| Crystal | Case | Theory | Remark | Q_Bader/A of the electrode's nearer half [e/nm²] | Mean N Bader charge (outermost N sites of the film) [e] |
|---|---|---|---|---|---|
| a shorted capacitor of wurtzite GaN (0001) between Nb(110) electrodes | 8 cation planes thick, bcc Nb strained to fit the film, single domain, at the interface that the polarization points toward | r²SCAN+rVV10 | not checked against measurements; an electrode reconstructed; an interface reacted; the film reconstructed here | 13.63 | -1.59 |